Calculated properties

PtSn4-type IrSn4, (110)-oriented surface, 8.5 Å thick layer by RPBE => vacuum work function 4.02 eV
TiSSe (space group P-6m2, hexagonal) by LDA => DOS within ~0.4 eV of E_F 0.485 states/eV per atom
ordered Al0.625Ga0.375Te0.5Se0.5, two-dimensional crystal by PBE (remark: doubtful) => VBM depth below vacuum 5.08 eV
GaAl4As5 (space group R3m), (11-20) surface, 6.1 Å film by PBE => specific surface energy 0.72 J/m^2